First-principles data

Rh_{C} in 3C-silicon carbide (space group F4̄3m) (charge +1, no free-carrier scattering) was studied in PBEsol (partly with r2SCAN force constants) + T-matrix and Boltzmann transport (remark: the same calculation in r2SCAN missed its lab check on dopants that give free carriers; the defect's scattering is probably a little low; may not be converged in the phonon mesh; rough, as it's largely extrapolated to long waves; from a small supercell, whose images affect the defect strongly), where its lattice thermal conductivity (LTC) with 1 × 10^21 defects/cm^3 at T = 300 K equals 54.9 W/m·K.

Within HSE06 (partly with r2SCAN force constants) + T-matrix and Boltzmann transport, Y_{Si} in diamond cubic silicon (charge +1, Y relaxed off the site, no free-carrier scattering) (remark: the same calculation in r2SCAN missed its lab check on dopants that give free carriers; rough, as it's largely extrapolated to long waves; rough, as its electronic state depends on the k-points) is found to have a lattice thermal conductivity (LTC) with 1 × 10^21 defects/cm^3 at T = 300 K of 18.8 W/m·K.

Within r2SCAN + T-matrix and Boltzmann transport, interstitial Li in ZnInGaO4 (space group R3m) (ordered model, charge +1, no free-carrier scattering, 1e20 defects/cm³, averaged over directions) (remark: this method missed its lab check on dopants that give free carriers; the defect's scattering is probably a little low; the real, disordered material conducts heat much less well) is found to have a lattice thermal conductivity κL at 300 K for a boundary mean free path of 20 nm of 5.11 W/m·K, a lattice thermal conductivity κL at 300 K for a boundary mean free path of 100 nm of 8.77 W/m·K and a lattice thermal conductivity κL at 300 K for a boundary mean free path of 1000 nm of 15.0 W/m·K.

Ge_{P} in 3C-gallium(III) phosphide (charge -1, no free-carrier scattering) was studied in HSE06 (partly with r2SCAN force constants) + T-matrix and Boltzmann transport (remark: the same calculation in r2SCAN missed its lab check on dopants that give free carriers; the defect's scattering is probably a little low), where its lattice thermal conductivity (LTC) with 1 × 10^17 defects/cm^3 at T = 300 K equals 114 W/m·K, its phonon thermal conductivity at 300 K and a defect density of 1 × 10¹⁸ cm⁻³ equals 112 W/m·K, its lattice thermal conductivity at 300 K for a defect concentration of 1 × 10¹⁹ cm⁻³ equals 101 W/m·K, its κph (T = 300 K, N_def = 1 × 10²⁰ cm⁻³) equals 64.2 W/m·K and its lattice thermal conductivity (LTC) with 1 × 10^21 defects/cm^3 at T = 300 K equals 30.0 W/m·K.

Zr_{Ge} in zinc-blende Ge₀.₅Si₀.₅ (space group F4̄3m) (ordered model, neutral, Zr relaxed off the site, 1e20 defects/cm³) was studied in HSE06 (partly with r2SCAN force constants) + T-matrix and Boltzmann transport (remark: the same calculation in r2SCAN missed its lab check; from a small supercell, whose images affect the defect strongly; the real, disordered material conducts heat much less well), where its lattice thermal conductivity κL at 300 K for a boundary mean free path of 20 nm equals 7.23 W/m·K, its lattice thermal conductivity κL at 300 K for a boundary mean free path of 100 nm equals 13.6 W/m·K and its lattice thermal conductivity κL at 300 K for a boundary mean free path of 1000 nm equals 23.6 W/m·K.

Within HSE06 (partly with r2SCAN force constants) + T-matrix and Boltzmann transport, In_{B} in cubic boron arsenide (space group F4̄3m) (neutral, 1e20 defects/cm³) (remark: the same calculation in r2SCAN missed its lab check; from a small supercell, whose images affect the defect strongly) is found to have a κ_lat at 300 K with the defects modeled as pure mass disorder of 159 W/m·K and a κL (300 K, defect IFC perturbation only) of 184 W/m·K.

Co on Ga's site in zinc-blende GaAs (space group F-43m) (charge -1, 3 unpaired electrons, no free-carrier scattering, 1e20 defects/cm³) was studied in PBEsol (partly with r2SCAN force constants) + T-matrix and Boltzmann transport (remark: the same calculation in r2SCAN missed its lab check on dopants that give free carriers; leaves out scattering by the defect's spin or reorientation; the change in the bonds probably reaches beyond the atoms calculated), where its κ_lat at 300 K with the defects modeled as pure mass disorder equals 35.6 W/m·K.

Within HSE06 (partly with r2SCAN force constants) + T-matrix and Boltzmann transport, P_{O} in periclase (magnesia) (neutral, 1 unpaired electron) (remark: the same calculation in r2SCAN missed its lab check; leaves out scattering by the defect's spin or reorientation; the change in the bonds probably reaches beyond the atoms calculated) is found to have a lattice thermal conductivity (LTC) with 1 × 10^17 defects/cm^3 at T = 300 K of 54.8 W/m·K, a phonon thermal conductivity at 300 K and a defect density of 1 × 10¹⁸ cm⁻³ of 54.4 W/m·K, a lattice thermal conductivity at 300 K for a defect concentration of 1 × 10¹⁹ cm⁻³ of 50.6 W/m·K, a κph (T = 300 K, N_def = 1 × 10²⁰ cm⁻³) of 34.8 W/m·K and a lattice thermal conductivity (LTC) with 1 × 10^21 defects/cm^3 at T = 300 K of 14.1 W/m·K.

Within HSE06 (partly with r2SCAN force constants) + T-matrix and Boltzmann transport, H_{O} in zincite (zinc(II) oxide) (charge +1, no free-carrier scattering, averaged over directions) (remark: the same calculation in r2SCAN missed its lab check on dopants that give free carriers; the defect's scattering is probably a little low; rough, as an atom is too loosely held to be harmonic) is found to have a lattice thermal conductivity (LTC) with 1 × 10^17 defects/cm^3 at T = 300 K of 54.1 W/m·K, a phonon thermal conductivity at 300 K and a defect density of 1 × 10¹⁸ cm⁻³ of 53.2 W/m·K, a lattice thermal conductivity at 300 K for a defect concentration of 1 × 10¹⁹ cm⁻³ of 47.2 W/m·K, a κph (T = 300 K, N_def = 1 × 10²⁰ cm⁻³) of 28.9 W/m·K and a lattice thermal conductivity (LTC) with 1 × 10^21 defects/cm^3 at T = 300 K of 10.8 W/m·K.

Ce on C's site in C (space group Fd-3m) (neutral, 1e20 defects/cm³) was studied in HSE06 (partly with r2SCAN force constants) + T-matrix and Boltzmann transport (remark: the same calculation in r2SCAN missed its lab check; from a small supercell, whose images affect the defect strongly), where its κ_lat at 300 K with the defects modeled as pure mass disorder equals 547 W/m·K and its κL (300 K, defect IFC perturbation only) equals 590 W/m·K.

Ag on Al's site in α-Al2O3 (space group R-3c) (charge -2, Ag relaxed off the site, no free-carrier scattering, 1e20 defects/cm³, averaged over directions) was studied in PBEsol (partly with r2SCAN force constants) + T-matrix and Boltzmann transport (remark: the same calculation in r2SCAN missed its lab check on dopants that give free carriers; the defect's scattering is probably a little low; may not be converged in the phonon mesh), where its κL (300 K, defect IFC perturbation only) equals 27.8 W/m·K.

Within HSE06 (partly with r2SCAN force constants) + T-matrix and Boltzmann transport, Hᵢ in beta-silicon nitride (charge -1, no free-carrier scattering, 1e20 defects/cm³, averaged over directions) (remark: the same calculation in r2SCAN missed its lab check on dopants that give free carriers; the defect's scattering is probably a little low; this method makes the pure crystal's conductivity far too high) is found to have a lattice thermal conductivity κL at 300 K for a boundary mean free path of 20 nm of 21.0 W/m·K, a lattice thermal conductivity κL at 300 K for a boundary mean free path of 100 nm of 47.2 W/m·K and a lattice thermal conductivity κL at 300 K for a boundary mean free path of 1000 nm of 93.5 W/m·K.

Within r2SCAN + T-matrix and Boltzmann transport, V_N in w-aluminum nitride (charge +1, no free-carrier scattering, 1e20 defects/cm³) (remark: this method missed its lab check on dopants that give free carriers; the defect's scattering is probably a little low; a lower structure may have been missed; this charge state may not be the stable one) is found to have a lattice thermal conductivity perpendicular to the c axis at 300 K of 190 W/m·K and a c-axis lattice thermal conductivity κL at 300 K of 173 W/m·K.

Asᵢ in cubic boron phosphide (charge -1, no free-carrier scattering) was studied in PBEsol (partly with r2SCAN force constants) + T-matrix and Boltzmann transport (remark: the same calculation in r2SCAN missed its lab check on dopants that give free carriers; rough, as it's largely extrapolated to long waves; from a small supercell, whose images affect the defect strongly), where its lattice thermal conductivity (LTC) with 1 × 10^21 defects/cm^3 at T = 300 K equals 41.6 W/m·K.

Te on Sb's site in AlSb (space group F-43m) (charge +1, no free-carrier scattering, 1e20 defects/cm³) was studied in HSE06 (partly with r2SCAN force constants) + T-matrix and Boltzmann transport (remark: the same calculation in r2SCAN missed its lab check on dopants that give free carriers; the defect's scattering is probably a little low), where its κL (300 K, defect IFC perturbation only) equals 58.9 W/m·K.

Within HSE06 (partly with r2SCAN force constants) + T-matrix and Boltzmann transport, N_{P} in B3 aluminium phosphide (neutral, 1e20 defects/cm³) (remark: the same calculation in r2SCAN missed its lab check) is found to have a lattice thermal conductivity κL at 300 K for a boundary mean free path of 20 nm of 11.3 W/m·K, a lattice thermal conductivity κL at 300 K for a boundary mean free path of 100 nm of 24.8 W/m·K and a lattice thermal conductivity κL at 300 K for a boundary mean free path of 1000 nm of 48.2 W/m·K.

Si_{Ga} in cubic gallium antimonide (charge +1, no free-carrier scattering, 1e20 defects/cm³) was studied in HSE06 (partly with r2SCAN force constants) + T-matrix and Boltzmann transport (remark: the same calculation in r2SCAN missed its lab check on dopants that give free carriers; the defect's scattering is probably a little low), where its lattice thermal conductivity κL at 300 K for a boundary mean free path of 20 nm equals 4.36 W/m·K, its lattice thermal conductivity κL at 300 K for a boundary mean free path of 100 nm equals 10.0 W/m·K and its lattice thermal conductivity κL at 300 K for a boundary mean free path of 1000 nm equals 21.5 W/m·K.

Ta_{Hf} in monoclinic hafnium dioxide (space group P2₁/c) (charge +1, no free-carrier scattering, 1e20 defects/cm³, averaged over directions) was studied in HSE06 (partly with r2SCAN force constants) + T-matrix and Boltzmann transport (remark: the same calculation in r2SCAN missed its lab check on dopants that give free carriers; the defect's scattering is probably a little low; the change in the bonds probably reaches beyond the atoms calculated; the host's anharmonic force constants fit less well than usual), where its κL (300 K, defect IFC perturbation only) equals 12.8 W/m·K.

Within r2SCAN + T-matrix and Boltzmann transport, Mg_{Ga} in wurtzite gallium(III) nitride (space group P6₃mc) (charge -1, no free-carrier scattering, averaged over directions) (remark: this method missed its lab check on dopants that give free carriers; the defect's scattering is probably a little low) is found to have a lattice thermal conductivity (LTC) with 1 × 10^17 defects/cm^3 at T = 300 K of 240 W/m·K, a phonon thermal conductivity at 300 K and a defect density of 1 × 10¹⁸ cm⁻³ of 239 W/m·K, a lattice thermal conductivity at 300 K for a defect concentration of 1 × 10¹⁹ cm⁻³ of 225 W/m·K, a κph (T = 300 K, N_def = 1 × 10²⁰ cm⁻³) of 166 W/m·K and a lattice thermal conductivity (LTC) with 1 × 10^21 defects/cm^3 at T = 300 K of 75.6 W/m·K.

Within PBEsol (partly with r2SCAN force constants) + T-matrix and Boltzmann transport, Hf_{Sn} in rutile stannic oxide (neutral, averaged over directions) (remark: the same calculation in r2SCAN missed its lab check) is found to have a lattice thermal conductivity (LTC) with 1 × 10^17 defects/cm^3 at T = 300 K of 38.4 W/m·K, a phonon thermal conductivity at 300 K and a defect density of 1 × 10¹⁸ cm⁻³ of 38.3 W/m·K, a lattice thermal conductivity at 300 K for a defect concentration of 1 × 10¹⁹ cm⁻³ of 37.4 W/m·K, a κph (T = 300 K, N_def = 1 × 10²⁰ cm⁻³) of 31.7 W/m·K and a lattice thermal conductivity (LTC) with 1 × 10^21 defects/cm^3 at T = 300 K of 18.4 W/m·K.

Within HSE06 (partly with r2SCAN force constants) + T-matrix and Boltzmann transport, Zn on Al's site in zinc-blende AlAs (space group F-43m) (charge -1, no free-carrier scattering, 1e20 defects/cm³) (remark: the same calculation in r2SCAN missed its lab check on dopants that give free carriers; the defect's scattering is probably a little low) is found to have a κL (300 K, defect IFC perturbation only) of 74.5 W/m·K.

Ru_{B} in c-boron nitride (charge +1, no free-carrier scattering, 1e20 defects/cm³) was studied in PBEsol (partly with r2SCAN force constants) + T-matrix and Boltzmann transport (remark: the same calculation in r2SCAN missed its lab check on dopants that give free carriers; from a small supercell, whose images affect the defect strongly), where its κ_lat at 300 K with the defects modeled as pure mass disorder equals 343 W/m·K.

N_{O} in rutile germanium oxide (neutral, 1 unpaired electron, averaged over directions) was studied in PBEsol (partly with r2SCAN force constants) + T-matrix and Boltzmann transport (remark: the same calculation in r2SCAN missed its lab check; leaves out scattering by the defect's spin or reorientation), where its lattice thermal conductivity (LTC) with 1 × 10^17 defects/cm^3 at T = 300 K equals 44.9 W/m·K, its phonon thermal conductivity at 300 K and a defect density of 1 × 10¹⁸ cm⁻³ equals 44.9 W/m·K, its lattice thermal conductivity at 300 K for a defect concentration of 1 × 10¹⁹ cm⁻³ equals 44.8 W/m·K, its κph (T = 300 K, N_def = 1 × 10²⁰ cm⁻³) equals 43.4 W/m·K and its lattice thermal conductivity (LTC) with 1 × 10^21 defects/cm^3 at T = 300 K equals 34.9 W/m·K.

Within PBEsol (partly with r2SCAN force constants) + T-matrix and Boltzmann transport, Ta_{In} in zinc-blende indium(III) phosphide (charge +2, no free-carrier scattering, 1e20 defects/cm³) (remark: the same calculation in r2SCAN missed its lab check on dopants that give free carriers; the defect's scattering is probably a little low; from a small supercell, whose images affect the defect strongly) is found to have a κL (300 K, defect IFC perturbation only) of 20.7 W/m·K.